Computed values

crystal, symmetry, case, functional, remark, result
C20H12I2N4O4, "Cc, #9", -, rVV10, -, hole conductivity effective mass (directional harmonic mean) 1.367 mₑ; G_Hill 3.29 GPa; E_Hill 8.99 GPa; ν_VRH 0.367
Fe2ZnGa, "I4/mmm, #139", -, r²SCAN, doubtful: it includes the strain energy of another functional's geometry, enthalpy of formation -0.04 eV per atom
Mg7Bi2, P-31m, -, r²SCAN, doubtful, N(E) within ~0.2 eV of E_F 0.399 states/eV per atom
Hf3Si3N8, "R3, #146", +4.5% isotropic strain within the (0001) plane, PBEsol, doubtful, hole conductivity effective mass (directional harmonic mean) 2.077 mₑ
U2Hf, "P6/mmm, #191", -, HSE06, -, mean atomic volume 20.4 Å3/atom
Sr2TeI2, P-3m1, -, PET-OMat-S+D3(BJ) (machine-learned potential), -, enthalpy of formation -1.92 eV per atom
MnPt9Au2, P4/mmm, "+1.5% biaxial strain in the (100) plane, other dimensions held", MACE-MPA-0 (machine-learned potential), -, "strain energy per atom 9.470 meV atom⁻¹; average in-plane normal stress (+ tensile, − compressive) 6.139 GPa"
Au2InBi, "Pmmm, #47", -, LDA, -, mean atomic volume 23.0 Å3/atom
HfPt2NiGe2, "P-4m2, #115", -, MS1, -, N(E) within ~0.2 eV of E_F 0.534 states/eV per atom
Zr2Ti2S7Se, Cm, -, r²SCAN, -, ρ 3.627 g/cm3; avg. NN distance r_NN 2.441 angstrom; a 12.31 angstrom; b-axis lattice constant 7.438 angstrom; length of lattice vector c 7.035 angstrom; angle β between the conventional lattice vectors a and c 124.2 °
ScZnBi, "I4/mmm, #139", -, r²SCAN-L, -, enthalpy of formation -0.33 eV per atom
YScCu2O4, "P-3m1, #164", -, SevenNet-l3i5 (machine-learned potential), -, mean atomic volume 14.4 Å3/atom